Computed values

ordered Cs0.5Rb0.5BrCl2 (R-3m, rhombohedral) was studied in LDA, where its CBM effective mass equals 0.87 m_0.

ordered GaSe0.5S0.5 (R3m, rhombohedral) (+2% (0001) biaxial strain, out-of-plane dimension fixed) was studied in r²SCAN+D3(BJ), where its CBM effective mass equals 0.18 m_0.

Ag2Te (Cmcm, orthorhombic) was studied in TASK (remark: doubtful), where its CBM effective mass equals 0.21 m_0. Experimentally, Ag2Te (β, Fm-3m) has an electron mass of 0.11 m_e.

AgAsF4 (Pmn21, orthorhombic) was studied in AM05, where its CBM effective mass equals 0.81 m_0.

MgTl2CdF6 (P4/mmm) (at 6 GPa) was studied in HSE, where its CBM effective mass equals 0.44 m_0.

Ag2InSbSe4 (Aem2) was studied in GGA-PBEsol, where its CBM effective mass equals 0.36 m_0.

C5H5N3Te (P-1, triclinic) was studied in r²SCAN+D3(BJ), where its CBM effective mass equals 1.32 m_0.

AlB3N4 (Amm2) was studied in r²SCAN, where its CBM effective mass equals 0.63 m_0.

Within rVV10, C18H12P4 (P-1, triclinic) is found to have a CBM effective mass of 1.11 m_0.

Ta2O5 (Pbam, orthorhombic) was studied in r²SCAN, where its CBM effective mass equals 0.73 m_0.

Within SCAN, ThSeF2 (Pmmn, orthorhombic) (in the ThSF2 lattice) (remark: doubtful) is found to have a CBM effective mass of 2.14 m_0.

Within GGA-PBEsol, KNaBa2Br6 (R3) is found to have a CBM effective mass of 0.37 m_0.

Within r²SCAN, Na3PO4 (I-42m, tetragonal) (in the Ag3PO4 lattice) is found to have a CBM effective mass of 0.51 m_0.

NaScSe2 (P3m1) was studied in HSEsol, where its CBM effective mass equals 0.93 m_0.

Pb2FeH6 (Fm-3m) was studied in r²SCAN, where its CBM effective mass equals 0.70 m_0.

MgCd2Te3 (Cc, monoclinic) was studied in EV93, where its CBM effective mass equals 0.15 m_0.

Within rev-vdW-DF2, MoCl6 (P-31m, trigonal) is found to have a CBM effective mass of 0.88 m_0.

Within TASK, LaNi2TaO6 (R3) is found to have a CBM effective mass of 3.52 m_0.

Mg3Pb5S8 (R3m) was studied in GGA-PBEsol, where its CBM effective mass equals 0.66 m_0.

ZrS3 (Cmcm) was studied in GFN1-xTB (tight binding) (remark: doubtful: it relaxed to a cell whose proportions differ from the given one's by over 8%), where its CBM effective mass equals 0.58 m_0.

Within GGA-PBEsol, Pb2MoWO8 (I-4) (on the lattice of Ba2MoWO8) is found to have a CBM effective mass of 1.09 m_0.

Within HSE, Cs2SnPbSe6 (P1, triclinic) ((001)-plane biaxial strain: -1%) (remark: doubtful: it relaxed to a cell whose proportions differ from the given one's by over 8%) is found to have a CBM effective mass of 0.76 m_0.

SrHOF (P63mc, hexagonal) (+4.5% [1-100]/[11-20] shear strain) was studied in GGA-PBEsol, where its CBM effective mass equals 0.49 m_0.

ordered Mg0.5Zn0.5Se (I-42d, tetragonal) was studied in r²SCAN, where its CBM effective mass equals 0.18 m_0.

Within r²SCAN, BeAs2 (P21/c, monoclinic) (at a pressure of 5 GPa) (remark: doubtful) is found to have a CBM effective mass of 0.61 m_0.

Within mBJ, Cs4Ag2AsBi (Amm2, orthorhombic) is found to have a CBM effective mass of 0.36 m_0.

gahnite (ZnAl2O4) (+4.5% [001]/[110] shear strain) was studied in r²SCAN, where its CBM effective mass equals 0.37 m_0.

Within optB88-vdW, SrPb2Te3 (P-3m1) is found to have a CBM effective mass of 0.17 m_0.

HgPbSSe (P2/m, monoclinic) was studied in GGA-PBEsol, where its CBM effective mass equals 0.29 m_0.

K4BeAsP (R3m, rhombohedral) was studied in mTASK, where its CBM effective mass equals 1.14 m_0.

InGa3S4 (R3m) (at 2 GPa) was studied in r²SCAN+D3(BJ), where its CBM effective mass equals 0.53 m_0.

Within TASK, ordered CuIn0.5Ga0.5S2 (I-42m, tetragonal) (at a pressure of 3 GPa) is found to have a CBM effective mass of 0.21 m_0.